## Co6NiRu (Pmm2, No. 25)
MACE-MPA-0 (machine-learned potential) results
volume: 11.3 Å³ per atom

## Al6WTi (C2/m, No. 12)
DFT-PBEsol results
energy of formation: -0.29 eV per atom

## Pd8Ni3Pt (P1), +1.6% uniaxial strain along [100], other dimensions held
DFT-HSE06 results
calculated band gap: 0.00 eV

## CdPb2SnTe3S (Pm)
PET-MAD-S 1.6 (machine-learned potential) results
lowest optical phonon at the zone centre (negative if imaginary): 32.94 cm⁻¹

## Cu2CaSrAs2 (P-3m1, No. 164)
PET-MAD-S 1.6 (machine-learned potential) results
energy of formation: -0.96 eV per atom

## Cu4MgP2 (P42/mnm, No. 136)
DFT-PBEsol results
calculated band gap: 0.00 eV

## BiTlS (C2/m, No. 12)
r2SCAN+D3(BJ) results
calculated band gap: 0.00 eV

## LaCaPTe (R3m, No. 160)
AM05+U results
mean electron mass: 0.37 electron masses

## K2TaNbO6 (Imm2)
MACE-MPA-0 (machine-learned potential) results
volume: 13.4 Å³ per atom

## ordered ScTe0.75Se0.25 (Pm-3m, No. 221), Imma order with 50% unlike pairs
DFT-r2SCAN results
density: 5.455 g/cm³
mean distance to the nearest neighbour: 2.901 Å
lattice constant a: 5.802 Å

## La5Sc3Sb8 (R-3m), on the lattice of La5Y3Sb8
HSEsol results
calculated band gap: 0.00 eV

## GaNiMgO4 (Imma, No. 74), +1% biaxial strain in the (100) plane
MACE-MPA-0 (machine-learned potential) results
volume: 10.4 Å³ per atom

## AlHg2CsTe4 (I222, No. 23)
PBEsol+D3(BJ) results
remark: doubtful: it relaxed to a cell whose proportions differ from the given one's by over 8%
mean electron mass: 0.16 electron masses

## MoNbTaS6 (Cm, No. 8)
TASK results
remark: doubtful
density of states within about 0.2 eV of the Fermi level: 0.213 states/eV per atom

## NbMoAs3 (C2/m, No. 12)
DFT-r2SCAN results
volume: 18.5 Å³ per atom

## C4N5S3 (P-1, No. 2)
rVV10 results
calculated band gap: 0.00 eV